[r2SCAN-D4//ωB97X-D3(BJ)] gaseous Ta(NEtMe)2⁻, triplet, anion of: bis(ethylmethylamido)tantalum (remark: the singlet is spin-contaminated, so the true gap is probably about twice this; a ground state's spin is unsure): electronic energy of the singlet relative to the triplet = -0.02 eV
[r2SCAN] S substituting for Si at the coincidence interface of Si-terminated NiSi2(111) with Ti-terminated TiN(111), one solute atom per 0.88 nm², matched at 7:12 surface cells, rotated by 10.9°, TiN strained by -2.8% and -2.8% (remark: this method missed its lab check; an idealized interface, with no sites tried inside the TiN; the conductor would break within itself first): Rice-Wang change in the work of separation per solute atom (negative if embrittling) (solute on the TiN fracture surface) = -2.91 eV, change in the work of separation per area (solute on the TiN fracture surface) = -0.53 J/m²
[r2SCAN+rVV10//rev-vdW-DF2] rhodium (211) surface with adsorbed CH2CHCHCH2, 1.07 nm² surface supercell (remark: at best metastable in rev-vdW-DF2; a forced packing, past saturation; the slab's lower magnetic state isn't used): mean adsorption energy per adsorbate (negative if bound) (4.7 per nm²) = -1.73 eV
[PBEsol + Landauer transport] interstitial B at the Σ3 (112)[1-10] symmetric tilt grain boundary in CsCl-type RuAl, areal solute density 4.59 atoms/nm² (remark: the same calculation in r2SCAN missed its lab check on pure metals' clean boundaries; may not be converged): specific resistance added to the clean boundary's = 0.854 fΩ m², specific resistance = 1.48 fΩ m², mean electron reflection probability = 66.9 %, Landauer conductance per area = 0.4531 ×10¹⁵ S/m²
[r2SCAN] substitutional nitrogen impurity (N_O) in amorphous In-Ga-Zn-O of composition In:Ga:Zn = 5:1:3, charge -1, as a nitride ion, with N bonded to Zn at 1.94 Å, Zn at 1.96 Å, Zn at 2.24 Å, In at 2.30 Å, In at 2.44 Å (remark: a learned potential made the glass): highest harmonic wavenumber of the defect's atoms, with the host held = 528 cm-1, Bader charge of that N = -1.55 e
[rev-vdW-DF2] C2H4 surface species on a NbSi2(10-12) slab with silicon termination: zero-point energy change on adsorption = 0.05 eV, net Bader charge on the adsorbate = -1.21 e, work function change on adsorption (one adsorbate per 1.53 nm²) = -0.39 eV, highest harmonic wavenumber of the adsorbate = 2973 cm-1
[r2SCAN ΔSCF on r2SCAN+rVV10 geometries] HfO2 (amorphous, 6.7 surface OH per nm²), surface O atom (bonded to 2 H and Hf; donating an H bond to O; 1.0 Å below the adsorbate-free surface's top heavy atom) beside reacted HF (split into F (on Hf) and H (on O)), θ = 0.84 nm⁻² (remark: its lab check passed, but had no case like this; one small patch, and a learned potential made the glass; other products may be lower): core-level O 1s binding energy (from the vacuum level of the adsorbate-free surface, calibrated to one measured line) = 538.18 eV, core-level O 1s binding-energy shift (relative to the substrate's own line) = 3.83 eV, initial-state part of the O 1s shift (relative to the substrate's own line) = 1.77 eV, final-state (screening) part of the O 1s shift (relative to the substrate's own line) = 2.06 eV
[r2SCAN+rVV10] silicon oxycarbide (amorphous, 9 at% C, 0 at% H, model formula Si42C10O64), reaction Si-C + H2O → Si-OH + H-C of one molecule with one Si-C bond, at one 1.94 Å bond picked for a low transition state, with the attacked Si bonded to 3 O and 1 C, and the leaving C to 4 Si at angles of 106°, 110° and 114° to the bond, before the molecule comes (remark: the glass is a bond-switching model): Bader charge of the attacked Si = 3.09 e, Bader charge of the leaving C = -2.74 e
[DLPNO-CCSD(T)/CBS//B3LYP-D4 plus ωB97M-V/SMD solvation] conversion of H2O + Si(OH)3(OGa(OH)2(H2O)) to Si(OH)4 + Ga(OH)3(H2O) in water, pure water as a continuum only, non-dissociated solutes at 1 mol/L (remark: checked against only a few measurements): Gibbs energy of reaction at 25 °C = 10.4 kJ/mol
[PBE0-D3(BJ)] gaseous AsCl2: dipole moment = 1.55 D, HOMO energy = -6.62 eV, theoretical HOMO-LUMO gap = 3.27 eV, zero-point energy = 5.9 kJ/mol, standard entropy at 298 K = 300 J/(mol K), harmonic wavenumber of the strongest infrared band = 402 cm-1
[r2SCAN on r2SCAN+rVV10 geometries] OH/H-terminated Si(100)-(2×1) (one of each per dimer, all OH on the same side of the dimer row), surface Si atom (bonded to H and 2 Si, and to C of the adsorbate; 1.4 Å below the adsorbate-free surface's top heavy atom) beside reacted MeCHO (inserted into a surface Si-Si bond), θ = 0.85 nm⁻² (remark: other products may be lower): Bader charge of Si (ground state) = 1.27 e, Bader charge of Si (with the core hole, counting its charge) = -0.03 e
[HSE06 on r2SCAN geometries] amorphous In-Ga-Zn-O (In:Ga:Zn = 2:1:3), O atom (bonded to 3 In and 1 Zn; 2.56 Å from the defect) at interstitial H (charge +1; as a hydroxyl; nearest metals Ga at 2.4 Å, In at 2.6 Å, In at 2.7 Å, In at 2.8 Å and In at 3.1 Å) (remark: such values missed their lab check; a learned potential made the glass): quadrupole coupling C_Q of ¹⁷O = -2.34 MHz